Calculated properties

* La$_2$YC$_6$ (space group C2/m): r²SCAN number of electrons in occupied 5d states per La atom 1.7, DOS-weighted average of E − E$_F$ over occupied La 5d states -3.72 eV, number of electrons in occupied 4f states per La atom 0.2, DOS-weighted average of E − E$_F$ over occupied La 4f states -2.69 eV, number of electrons in occupied 4d states per Y atom 1.7, DOS-weighted average of E − E$_F$ over occupied Y 4d states -4.01 eV